When monoclinic BiGeS4 [C2/m, no. 12] is calculated with r2SCAN+rVV10, the mass per unit volume is 4.86 g/cm^3, the decomposition energy (negative if stable) is 71 meV/atom and the energy of cohesion is 3.47 eV per atom. We ran HSE06+D3 on triclinic Ti8RuCu2Te [P-1, no. 2] and found that its mass per unit volume is 6.80 g/cm^3. When orthorhombic LaScHfO5 [P212121, no. 19] is calculated with r2SCAN meta-GGA, the mass per unit volume is 6.48 g/cm^3, the decomposition energy (negative if stable) is 137 meV/atom and the energy of cohesion is 7.28 eV per atom. We ran r2SCAN+rVV10 on orthorhombic TiTeF8 [P212121, no. 19] and found that its mass per unit volume is 3.89 g/cm^3, its decomposition energy (negative if stable) is 9 meV/atom and its energy of cohesion is 4.41 eV per atom. We ran r2SCAN+U on trigonal SmCuZnAs2 [P3m1, no. 156] and found that its mass per unit volume is 7.08 g/cm^3. We ran r2SCAN meta-GGA on CuHg(SeO3)2 [P21/c] and found that its mass per unit volume is 5.80 g/cm^3, its decomposition energy (negative if stable) is -7 meV/atom and its energy of cohesion is 3.39 eV per atom. We ran r2SCAN meta-GGA on monoclinic InZr3N5 [Cm, no. 8] and found that its mass per unit volume is 6.28 g/cm^3, its decomposition energy (negative if stable) is 85 meV/atom and its energy of cohesion is 6.17 eV per atom. When tetragonal CaCrSb [P4/nmm, no. 129] is calculated with r2SCAN+rVV10, the mass per unit volume is 4.84 g/cm^3, the decomposition energy (negative if stable) is 38 meV/atom and the energy of cohesion is 3.61 eV per atom. We ran optB86b-vdW on Mg2Si2Te3 [R-3m] and found that its mass per unit volume is 4.38 g/cm^3, its decomposition energy (negative if stable) is 85 meV/atom and its DOS at EF is 0.05 per eV per atom. We ran r2SCAN meta-GGA on tetragonal Fe2CoNi [P4/mmm, no. 123] and found that its mass per unit volume is 8.31 g/cm^3, its decomposition energy (negative if stable) is 75 meV/atom, its energy of cohesion is 4.77 eV per atom and its DOS at EF is 1.07 per eV per atom. We ran r2SCAN+rVV10 on monoclinic Re2RuZn2P3 [Pm, no. 6] and found that its mass per unit volume is 10.07 g/cm^3, its decomposition energy (negative if stable) is 95 meV/atom, its energy of cohesion is 4.89 eV per atom and its DOS at EF is 0.25 per eV per atom. We ran r2SCAN meta-GGA on orthorhombic ordered PtGe0.5Si0.5 [Pmn21, no. 31] and found that its mass per unit volume is 12.94 g/cm^3, its decomposition energy (negative if stable) is 17 meV/atom, its energy of cohesion is 5.55 eV per atom and its DOS at EF is 0.22 per eV per atom.